Calculated properties

interstitial O in amorphous In-Ga-Zn-O with an In:Ga:Zn atomic ratio of 3:1:1, at a site where it rests at charge 0 as a peroxide ion, with O bonded to Zn at 2.00 Å, In at 2.19 Å, In at 2.21 Å, and O bonded to In at 2.33 Å, In at 2.42 Å, Zn at 2.50 Å, In at 2.55 Å by HSE06 (relaxed in HSE06) (remark: a learned potential made the glass; not checked against measurements, and a related check on crystals missed; one site in one model) -> effective correlation energy U -0.30 eV
N occupying the oxygen site in amorphous 3:2:1 In-Ga-Zn oxide, site: O, original bonds: O–Ga 1.86 Å, O–Ga 1.95 Å, O–In 2.15 Å by DFT (r2SCAN) (remark: a learned potential made the glass; not checked against measurements, and a related check on crystals missed; a single hole may be bound too weakly; one site in one model) -> effective correlation energy U 0.35 eV
N_O defect in a-In-Zn-O (In/Zn = 2/1), O site originally coordinated by Zn (2.09 Å) and three In (2.15, 2.17 and 2.21 Å) by DFT (r2SCAN) (remark: a learned potential made the glass; not checked against measurements, and a related check on crystals missed; a single hole may be bound too weakly; one site in one model; in a larger cell the conduction band may take its electrons) -> effective correlation energy U 0.07 eV
onefold-coordinated O atom bonded to a single Al near the interface of amorphous Al₂O₃ on monolayer MoS₂, depth in a-Al₂O₃ = 0.3 Å, relative to interface 2 by r2SCAN+rVV10 (remark: one site in one model; a nearby site is lower; a lower state of another sort isn't counted; includes a wider rearrangement of the stack; the carrier is trapped on other atoms nearby; not converged with the cell's size; the same calculation in HSE06 missed its lab check) -> defect effective U parameter centered on charge state 0 -0.42 eV
single O₂ molecule in an interstitial position in amorphous InGaZnO₄ cooled from the melt at 3 K/ps, void-adjacent site, q = 0 geometry: triplet O₂, d(O–Zn) = 2.43 Å, no metal bond on the second O by DD-PBE0 (remark: a learned potential made the glass; not checked against measurements, and a related check on crystals missed; one site in one model; includes a lasting rearrangement of the glass) -> effective correlation energy U 0.18 eV
interstitial O in non-crystalline Ga-Zn oxide of metal ratio Ga:Zn = 2:1, where at net charge 0 the defect is a peroxide dumbbell, its two O ends bound to Ga at 2.06/2.22 Å and 1.95/2.08 Å respectively by hybrid DFT (HSE06) (remark: a learned potential made the glass; not checked against measurements, and a related check on crystals missed; a single hole may be bound too weakly; one site in one model) -> effective correlation energy U -0.33 eV
O₂ molecule at an interstitial site in amorphous InGaZnO with an In:Ga:Zn ratio of 10:1:1, next to a void, where at charge 0 it settles as molecular O₂ in the triplet state, one O lacking metal bonds and the other forming a 2.43 Å bond to In by HISS (remark: a learned potential made the glass; not checked against measurements, and a related check on crystals missed; one site in one model) -> effective correlation energy U 0.36 eV
an O vacancy near the interface of HfO2/SiO2 on Si(110), 0.9 Å into the amorphous HfO2 from interface 2, the first interface of SiO2 with HfO2, at a site bonded to 3 Hf by hybrid DFT (HSE06) (remark: one site in one model; a lower structure may be missing; this method missed its lab check) -> defect effective U parameter centered on charge state +1 -0.29 eV
N_O defect in a-In-Ga-O (In/Ga = 2/1), O site with Ga–O = 1.85 Å and In–O = 2.07, 2.11 Å before defect formation by HSE06 (relaxed in HSE06) (remark: a learned potential made the glass; not checked against measurements, and a related check on crystals missed; one site in one model; may include the glass's own relaxation) -> effective correlation energy U 0.64 eV
O-vacancy defect near the interface of an amorphous ZrO₂ film on amorphous Al₂O₃, d = 5.4 Å from interface 1 into a-ZrO₂, local coordination 3 × Zr by HISS (remark: one site in one model; a lower structure may be missing; the same calculation in HSE06 missed its lab check) -> defect effective U parameter centered on charge state +1 -0.27 eV
N occupying the oxygen site in amorphous 3:1:2 In-Ga-Zn oxide, O site, first coordination shell in the undefected structure: 3 In at 2.07, 2.13, 2.15 Å by DD-PBE0 (remark: a learned potential made the glass; not checked against measurements, and a related check on crystals missed; a single hole may be bound too weakly; one site in one model; includes a lasting rearrangement of the glass) -> effective correlation energy U 0.99 eV
O-vacancy defect near the interface of an amorphous Al₂O₃ film on amorphous SiO₂, d = 5.2 Å from interface 1 into a-Al₂O₃, local coordination 4 × Al by DFT (r2SCAN) (remark: one site in one model; a nearby site is lower; a lower state of another sort isn't counted; includes a wider rearrangement of the stack; not converged with the cell's size; a lower structure may be missing; the same calculation in HSE06 missed its lab check) -> defect effective U parameter centered on charge state +1 -0.64 eV